Task: estimate the PBEsol on HSE06 geometries result for substitutional Zn on the Ti site (Zn_Ti) in anatase titanium dioxide (charge -1, spin 1/2, about C2v symmetry, nucleus: Ti with 6 O at 1.84 to 2.07 Å, 2.07 Å from the atom with the most spin, mean of 2 alike) (remark: this charge is never the stable one).
Answer: A_iso(⁴⁷Ti) 2.74 MHz, dipolar hyperfine constant T for ⁴⁷Ti (A∥ = a_iso + 2T) -0.14 MHz, ⁴⁷Ti quadrupolar coupling constant 15.7 MHz and integrated spin magnetization in the atom's Voronoi volume -0.022 electrons